DFT results

crystal & symmetry & theory & result \\
\hline
Ta$_2$V$_3$Co & R$\bar{3}$m, No. 166 & r2SCAN & Im ε$_{inter}$ at ħω = 3 eV 18; Im ε$_{inter}$ at ħω = 5 eV 13 \\
EuAg$_2$Si$_2$ & I4/mmm, No. 139 & r2SCAN & free-carrier plasma frequency 3.72 eV; r.m.s. Fermi speed 4.95 ×10⁵ m/s; λ × ρ$_0$ 18.2 ×10⁻¹⁶ Ω m²; ω$_p$,min 3.46 eV; maximum Drude plasma frequency 4.20 eV; product of resistivity and electron mean free path along the most favourable axis 15.0 ×10⁻¹⁶ Ω m² \\
PdAgGa$_4$ & Fddd, No. 70 & r2SCAN & d$_{NN}$(Pd–Ga) 2.59 Å; d$_{NN}$(Ag–Ga) 2.64 Å \\
LaNiAl & C2/m & r2SCAN & elastic stiffness constant C$_{46}$ 6.1 GPa \\
Ca$_2$Cu$_3$AuGa$_4$ & P$\bar{4}$m2, No. 115 & r2SCAN & free-carrier plasma frequency 5.90 eV; r.m.s. Fermi speed 7.79 ×10⁵ m/s; λ × ρ$_0$ 11.4 ×10⁻¹⁶ Ω m²; ω$_p$,min 4.41 eV; maximum Drude plasma frequency 6.51 eV; product of resistivity and electron mean free path along the most favourable axis 9.17 ×10⁻¹⁶ Ω m² \\
RaHg$_5$ & P6/mmm, No. 191 & r2SCAN & ΔH$_f$ -0.34 eV per atom \\
Ba(BF4)F & Pmn21 & r2SCAN & electron mass parallel to the b-axis 0.57 m0; electron effective mass along [100] 0.59 m0; electron effective mass along c 0.69 m0 \\
NbCoIr$_2$ & Cmcm, No. 63 & r2SCAN & Fermi-level DOS including spin-orbit effects 0.51 per eV per atom; spin-orbit-corrected cohesive energy E$_{coh}$ 6.42 eV per atom \\
Mg$_2$Si$_5$N$_8$ & Cc, No. 9 & r2SCAN & elastic stiffness constant C$_{46}$ -2.3 GPa \\
Ru3ZnSi2 & P4/mmm & HSE06 & calculated bandgap 0.00 eV \\
MnAlGe & Pnma, No. 62 & r2SCAN & Mn 3d orbital occupancy per atom 5.8; E$_F$-referenced center of mass of the occupied Mn 3d partial DOS -2.59 eV; Al 3p orbital occupancy per atom 2.2; E$_F$-referenced center of mass of the occupied Al 3p partial DOS -4.84 eV; Ge 4s orbital occupancy per atom 1.4; E$_F$-referenced center of mass of the occupied Ge 4s partial DOS -8.67 eV \\
Zr$_2$TaAlB$_8$ & P6/mmm, No. 191 & r2SCAN & average QTAIM atomic volume of Zr 11.9 Å³; average QTAIM atomic volume of Ta 11.3 Å³; average QTAIM atomic volume of Al 4.3 Å³; average QTAIM atomic volume of B 9.4 Å³ \\
Li2Co(PO4)F & Pnma & r2SCAN+U shifted to the HSE06 gap & n(0) 1.63; high-frequency relative permittivity 2.65; 589 nm refractive index 1.64; birefringence Δn at long wavelengths 0.003; birefringence (λ = 589 nm) 0.004; V$_d$ 67 \\
AgAl5Se8 & P-42m & r2SCAN+rVV10 & average QTAIM atomic volume of Ag 23.2 Å³; average QTAIM atomic volume of Al 6.4 Å³; average QTAIM atomic volume of Se 35.9 Å³ \\
LaYIrGe$_2$ & C2/m, No. 12 & r2SCAN & ⟨ε$_2$^inter⟩ (800–2500 nm) 26 \\
Cs2NaCdAs2 & Ibam & r2SCAN+rVV10 & net magnetization 0.13 μ_B/atom \\
inverse Heusler Fe$_2$RuSi & - & r2SCAN & free-carrier plasma frequency 4.73 eV; r.m.s. Fermi speed 4.73 ×10⁵ m/s; λ × ρ$_0$ 11.5 ×10⁻¹⁶ Ω m²; transport spin polarization P$_t$ 24 % \\
YB$_2$C$_2$ & P4/mbm, No. 127 & r2SCAN & V$_{zz}$(C) 1.88 ×10²¹ V/m²; C-site field-gradient asymmetry parameter 0.19 \\
C$_8$H$_4$O$_4$Sn & C2, No. 5 & r2SCAN+rVV10 & bulk modulus B$_0$ 17 GPa \\
La$_2$Zr$_3$Zn$_2$ & R3m, No. 160 & r2SCAN & ΔH$_f$ -0.10 eV per atom \\
Rb$_5$TaS$_4$F$_2$ & Amm2, No. 38 & r2SCAN+rVV10 & F 2p orbital occupancy per atom 5.9; VBM-referenced center of mass of the occupied F 2p partial DOS -2.56 eV \\
Ba$_2$PdPtIn$_4$ & Amm2, No. 38 & r2SCAN & reflectance at a wavelength of 450 nm 50 %; reflectance at a wavelength of 550 nm 50 %; reflectance at a wavelength of 633 nm 53 %; reflectance at a wavelength of 650 nm 54 % \\
BiScS$_3$ & P2$_1$/m, No. 11 & r2SCAN+rVV10 & energy offset between the first and second valence bands 0.34 eV \\
Cu$_2$ZrTe$_2$Se & C2/m, No. 12 & r2SCAN & reflectance at a wavelength of 450 nm 39 %; reflectance at a wavelength of 550 nm 38 %; reflectance at a wavelength of 633 nm 36 %; reflectance at a wavelength of 650 nm 36 % \\
Ho$_3$PON$_4$ & I4/mcm, No. 140 & r2SCAN & V$_{zz}$(P) -1.50 ×10²¹ V/m²; P-site field-gradient asymmetry parameter 0.00; V$_{zz}$(O) 1.49 ×10²¹ V/m²; O-site field-gradient asymmetry parameter 0.00; O quadrupolar coupling magnitude 0.922 MHz; frequency of the uppermost O NQR line 0.277 MHz \\
Hf5Fe4Rh & P4/mmm & r2SCAN & Fermi-level DOS including spin-orbit effects 0.38 per eV per atom; spin-orbit-corrected cohesive energy E$_{coh}$ 5.69 eV per atom \\
LuSBr & Pmmn, No. 59 & r2SCAN+rVV10 shifted to the HSE06 gap & refractive index n$_a$ at 589 nm 2.24; refractive index at 589 nm for light polarized along b 2.28; c-axis refractive index at 589 nm 2.14 \\
VRh$_4$CuGa$_2$ & P4/mmm, No. 123 & r2SCAN & 3d-projected local density of states at the Fermi level per eV per vanadium atom 0.84; 4d-projected local density of states at the Fermi level per eV per rhodium atom 0.41; 3d-projected local density of states at the Fermi level per eV per copper atom 0.13; 4s-projected local density of states at the Fermi level per eV per gallium atom 0.012; 4p-projected local density of states at the Fermi level per eV per gallium atom 0.086 \\
Rb$_3$Ca$_2$H$_7$ & I4/mmm, No. 139 & r2SCAN & electron band mass 0.84 m0 \\
Zr$_6$RuO & P$\bar{1}$, No. 2 & r2SCAN & mean Bader charge on zirconium atoms 0.68 e; mean Bader charge on ruthenium atoms -2.56 e; mean Bader charge on oxygen atoms -1.49 e \\
La$_2$CoNiSn$_4$ & Amm2, No. 38 & r2SCAN & density of states at the Fermi energy 0.32 per eV per atom \\
LiAc2USe6 & R3 & r2SCAN+rVV10 & average QTAIM atomic volume of Li 3.6 Å³; average QTAIM atomic volume of Ac 27.2 Å³; average QTAIM atomic volume of U 19.0 Å³; average QTAIM atomic volume of Se 33.9 Å³ \\